Task: estimate the PBEsol result for a (11-20) slab of LaY2LuO6 in P3m1, #156 (3.7 Å slab).
Answer: ionisation energy 4.54 eV

Q: What does HSE06 give for a (11-20) slab of SnSi2CGe2 in P3m1, #156 (3.8 Å slab)?
A: The ionisation energy is 5.28 eV.